crystal	system	method	remark	result
N vacancy close to the Si(111)/Si<sub>3</sub>N<sub>4</sub> interface	2.4 Å from interface 1 in a-Si<sub>3</sub>N<sub>4</sub>, coordinated by 3 Si	HSE06	one site in one model; one charge is only metastable; the defect moves or rebonds away from this site; this method missed its lab check	(+1/-1) charge transition level above the Si VBM 1.23 eV; energy from the +1/-1 defect level up to the conduction band minimum of silicon -0.11 eV; thermodynamic charge-state transition energy (+1/-1) measured from the valence band top of amorphous Si<sub>3</sub>N<sub>4</sub> 2.71 eV; thermodynamic transition level (+1/-1), energy below the conduction band minimum of amorphous Si<sub>3</sub>N<sub>4</sub> 1.73 eV; (0/-1) charge transition level above the Si VBM -0.18 eV; energy from the 0/-1 defect level up to the conduction band minimum of silicon 1.30 eV
V_Si near the Si<sub>4</sub>O<sub>5</sub>N<sub>2</sub>/Si(001) interface	depth in Si = 3.4 Å, relative to interface 1	TASK	one site in one model; one charge is only metastable; the defect moves or rebonds away from this site; a nearby site is lower; a lower state of another sort isn't counted; the same calculation in HSE06 missed its lab check	(-2/-3) charge transition level above the Si VBM 1.29 eV
an O vacancy with added N near the interface of SiO2 on Si(001) (model 3)	0.4 Å into the amorphous SiO2 from interface 1	TASK	one site in one model; one charge is only metastable; the defect moves or rebonds away from this site; its rebonding leaves an atom further out short of a bond; the same calculation in HSE06 missed its lab check	(0/-1) charge transition level above the Si VBM 1.27 eV
O vacancy near the interface of HfO2/SiO2 on Si(001) (model 2)	3.7 Å from the second SiO<sub>2</sub>/HfO<sub>2</sub> interface, numbered 3, into amorphous HfO<sub>2</sub>, 3 Hf bonded	TASK	one site in one model; a lower structure may be missing; the same calculation in HSE06 missed its lab check	(+2/0) charge transition level above the Si VBM 0.93 eV